{"compound": "CH3C(CH2)C(CH3)CH2O* + O* → CH3C(CH2)C(CH3)CHO* + OH* on Ru(10-15)", "method": "harmonic transition-state theory on optB88-vdW//rev-vdW-DF2", "remark": "the same calculation in rev-vdW-DF2 missed its lab check on barriers", "log₁₀(k1/s⁻¹), forward step, per site with θ = 1 for each adsorbed reactant, T = 200 °C": -5.4, "log₁₀(k1/s⁻¹), forward step, per site with θ = 1 for each adsorbed reactant, T = 300 °C": -2.3, "log₁₀(k1/s⁻¹), forward step, per site with θ = 1 for each adsorbed reactant, T = 400 °C": -0.1, "300 °C reverse rate constant per site at unit coverages, log10(k/s⁻¹)": -5.8}